Computed values

Q: What does rMS-RPBEl give for ScMnNiPt (space group No. 216)?
A: The formation energy per atom is -0.62 eV/atom.

Q: What does DFT-LDA give for Zn3SnTe4 (space group No. 121)?
A: The formation energy per atom is -0.22 eV/atom.

Task: estimate the PET-OMat-S (machine-learned potential) result for MgSc2In (space group No. 123).
Answer: formation energy per atom -0.30 eV/atom

Task: estimate the DFT (PBEsol) result for MnPtAg (space group No. 107).
Answer: formation energy per atom 0.00 eV/atom